First-principles data

Formula & Symmetry & measured & Theory & Result \\
\hline
S1 Sb1 Si1 Te2 & P1, no. 1 & - & HSEsol & onset of strong absorption (10 per μm) 1.730 eV; reflectance at 589 nm 50.27 %; refractive index at 589 nm 5.279; extinction coefficient at 589 nm 1.742; refractive index at 193 nm 1.452; extinction coefficient at 193 nm 2.062 \\
Ga1 Ge1 S3 & P$\bar{3}$1m, no. 162 & - & rev-vdW-DF2 & onset of strong absorption (10 per μm) 2.017 eV; reflectance at 589 nm 37.36 %; refractive index at 589 nm 4.010; extinction coefficient at 589 nm 0.713; refractive index at 193 nm 2.383; extinction coefficient at 193 nm 1.981 \\
B1 C4 Cu1 N4 & P$\bar{4}$3m, no. 215 & - & HSE06 hybrid DFT & onset of strong absorption (10 per μm) 4.873 eV; reflectance at 589 nm 6.577 %; refractive index at 589 nm 1.690; extinction coefficient at 589 nm 0.000; refractive index at 193 nm 0.837; extinction coefficient at 193 nm 0.638 \\
Ir1 P4 Rh1 & Pc, no. 7 & - & HSE06 hybrid DFT & onset of strong absorption (10 per μm) 2.136 eV; reflectance at 589 nm 40.06 %; refractive index at 589 nm 4.403; extinction coefficient at 589 nm 0.437; refractive index at 193 nm 2.269; extinction coefficient at 193 nm 2.579 \\
ScSbO4 & P21/c & - & DFT (PBEsol) & onset of strong absorption (10 per μm) 3.760 eV; reflectance at 589 nm 15.05 %; refractive index at 589 nm 2.268; extinction coefficient at 589 nm 0.000; refractive index at 193 nm 2.102; extinction coefficient at 193 nm 0.894 \\
B2 C1 Se1 & I$\bar{4}$2d, no. 122 & - & LAK & onset of strong absorption (10 per μm) 4.342 eV; reflectance at 589 nm 23.71 %; refractive index at 589 nm 2.898; extinction coefficient at 589 nm 0.002; refractive index at 193 nm 3.925; extinction coefficient at 193 nm 2.427 \\
Al1 Ga2 In3 N6 & P1, no. 1 & - & r2SCAN meta-GGA & onset of strong absorption (10 per μm) 2.822 eV; reflectance at 589 nm 19.37 %; refractive index at 589 nm 2.531; extinction coefficient at 589 nm 0.294; refractive index at 193 nm 2.411; extinction coefficient at 193 nm 1.186 \\
Li2 S3 Si1 & Imm2, no. 44 & - & DFT (PBEsol) & onset of strong absorption (10 per μm) 4.136 eV; reflectance at 589 nm 16.88 %; refractive index at 589 nm 2.394; extinction coefficient at 589 nm 0.032; refractive index at 193 nm 2.528; extinction coefficient at 193 nm 1.414 \\
Ca4 Ge1 S2 Te3 & P1, no. 1 & - & HSE06 hybrid DFT & onset of strong absorption (10 per μm) 3.258 eV; reflectance at 589 nm 21.87 %; extinction coefficient at 589 nm 0.000; refractive index at 193 nm 1.980; extinction coefficient at 193 nm 1.861 \\
Se4 Te1 Zr1 & P2/m, no. 10 & - & r2SCAN+D3(BJ) & onset of strong absorption (10 per μm) 1.385 eV; reflectance at 589 nm 44.80 %; refractive index at 589 nm 3.474; extinction coefficient at 193 nm 1.626 \\
Cu1 La1 S3 Sr1 & Cmcm, no. 63 & - & r2SCAN meta-GGA & onset of strong absorption (10 per μm) 3.123 eV; reflectance at 589 nm 22.34 %; refractive index at 589 nm 2.792; extinction coefficient at 589 nm 0.045; refractive index at 193 nm 2.254; extinction coefficient at 193 nm 1.611 \\
Li1 Rh1 Se2 & P$\bar{3}$m1, no. 164 & - & DFT (PBEsol) & onset of strong absorption (10 per μm) 0.830 eV; reflectance at 589 nm 44.79 %; extinction coefficient at 589 nm 2.207; refractive index at 193 nm 1.775 \\
Ag2Cu4AsPS8 & Pm & - & HSE06 hybrid DFT & onset of strong absorption (10 per μm) 3.223 eV; reflectance at 589 nm 23.41 %; refractive index at 589 nm 2.872; extinction coefficient at 589 nm 0.085; refractive index at 193 nm 2.251; extinction coefficient at 193 nm 1.140 \\
Zn4SSe3 & Cm & - & GW (G0W0@PBE) & onset of strong absorption (10 per μm) 3.826 eV; reflectance at 589 nm 20.31 %; refractive index at 589 nm 2.641; extinction coefficient at 589 nm 0.000; refractive index at 193 nm 3.625; extinction coefficient at 193 nm 1.754 \\
monoclinic Ga2S3 & Cc & - & TASK & onset of strong absorption (10 per μm) 4.372 eV; reflectance at 589 nm 15.70 %; refractive index at 589 nm 2.313; extinction coefficient at 589 nm 0.000; refractive index at 193 nm 2.589; extinction coefficient at 193 nm 1.315 \\
Se1 Zn1 & P4$_2$/mnm, no. 136 & Se1 Zn1 (F-43m): refractive index = 2.4 (at 2500 nm) & B1WC & onset of strong absorption (10 per μm) 3.781 eV; refractive index at 193 nm 2.265; extinction coefficient at 193 nm 1.743 \\